Simulation summary

Formula; System; Method; Remark; E(Be at site) − E(Be at mid-film), negative if favorable [eV per Be]
a free-standing (-111) film of 6 cation layers cut from monoclinic (P21/c) ZrO2; bare, doped with 1 Be for Zr and 1 O vacancy per 44 Å² cell, dopants in the outermost cation layer; r2SCAN+rVV10; this method missed its lab check; -2.121